Computed values

With DFT (r2SCAN), we obtain for ReSiB (I4mm) a ΔE$_f$ of -0.12 eV per atom. Calculations on CuLaGe (P$\bar{6}$m2) with DFT (r2SCAN) yield a ΔE$_f$ of -0.72 eV per atom. With hybrid DFT (HSE06), we obtain for Si$_{11}$C$_{13}$ (P6$_3$cm) a ΔE$_f$ of -0.13 eV per atom. Calculations on SnAl$_4$InRh$_6$ (Immm) with DFT (r2SCAN) yield a ΔE$_f$ of -0.91 eV per atom. With DFT (r2SCAN), we obtain for Be$_{49}$C$_{17}$N$_{10}$ (F$\bar{4}$3m) a ΔE$_f$ of -0.55 eV per atom. With r2SCAN+rVV10, we obtain for AlAgP$_2$S$_6$ (C2) a ΔE$_f$ of -0.54 eV per atom. Calculations on Ba2Ru3Ga8 (C2/m) with SCAN yield a ΔE$_f$ of -0.53 eV per atom. Calculations on Sn$_{10}$RhGe$_4$AsO$_{32}$ (Fmmm) with DFT (r2SCAN) yield a ΔE$_f$ of -1.71 eV per atom. Calculations on NbCsTeO$_6$ (Ima2) with DFT (r2SCAN) yield a ΔE$_f$ of -2.08 eV per atom. With r2SCAN+rVV10, we obtain for Au$_4$KCs$_3$ (P4/mmm) a ΔE$_f$ of -0.30 eV per atom. With DFT (r2SCAN), we obtain for TaRuO$_4$ (Cmmm) a ΔE$_f$ of -2.14 eV per atom. With DFT (r2SCAN), we obtain for InLa$_3$O$_6$ (P2$_1$/c) a ΔE$_f$ of -3.17 eV per atom. With DFT (r2SCAN), we obtain for Mg$_{30}$BaB$_{42}$ (P$\bar{6}$2m) a ΔE$_f$ of -0.15 eV per atom. Calculations on Hg4(HF)(OH)4F4 (P21) with r2SCAN+rVV10 yield a ΔE$_f$ of -1.21 eV per atom. With DFT (r2SCAN), we obtain for ReW$_5$KAsTe$_7$ (Pm) a ΔE$_f$ of -0.14 eV per atom. Calculations on GeSiO$_4$ (C2/c) with hybrid DFT (HSE06) yield a ΔE$_f$ of -2.27 eV per atom. Calculations on Mg$_2$Ca$_4$Sb$_2$S$_3$ (P$\bar{3}$m1) with r2SCAN+rVV10 yield a ΔE$_f$ of -1.66 eV per atom. With r2SCANh, we obtain for W$_7$Sb$_{16}$O$_{48}$Te (P1) a ΔE$_f$ of -1.73 eV per atom. With r2SCAN+rVV10, we obtain for CsSeS$_3$ (C2) a ΔE$_f$ of -0.51 eV per atom. Calculations on WRuTi$_7$Hf$_{15}$O$_{48}$ (Cmm2) with r2SCANh yield a ΔE$_f$ of -3.47 eV per atom. Calculations on Sn3GeS8 (P-3m1) with r2SCAN+rVV10 yield a ΔE$_f$ of -0.45 eV per atom. With r2SCAN+rVV10, we obtain for K2Zn(N3)N (I4/m) a ΔE$_f$ of -0.09 eV per atom. With r2SCAN+rVV10, we obtain for Ru$_8$Bi$_2$BaO$_{24}$ (R$\bar{3}$) a ΔE$_f$ of -1.27 eV per atom. Calculations on AgLiF$_4$ (I4/mcm) with DFT (r2SCAN) yield a ΔE$_f$ of -1.87 eV per atom. With DFT (r2SCAN), we obtain for Ta$_{19}$O$_{20}$ (Cmmm) a ΔE$_f$ of -2.20 eV per atom. With DFT (r2SCAN), we obtain for AlZr$_4$C$_3$ (P6$_3$/mmc) a ΔE$_f$ of -0.89 eV per atom. Calculations on Ta$_2$HfPtBa$_3$RbCsO$_{13}$ (Cmcm) with r2SCAN+rVV10 yield a ΔE$_f$ of -2.91 eV per atom. With DFT-PBEsol, we obtain for Cu$_{44}$NiGe$_5$ (Pmm2) a ΔE$_f$ of 0.01 eV per atom. Calculations on CsLi2Bi (R-3m) with r2SCAN+rVV10 yield a ΔE$_f$ of -0.54 eV per atom. Calculations on BPS4 (P21) with r2SCAN+rVV10 yield a ΔE$_f$ of -0.37 eV per atom. Calculations on Al$_8$Nb$_3$Ti (P4/mmm) with DFT (r2SCAN) yield a ΔE$_f$ of -0.42 eV per atom. Calculations on Co9Ge4B2 (I-42m) with DFT (r2SCAN) yield a ΔE$_f$ of -0.11 eV per atom.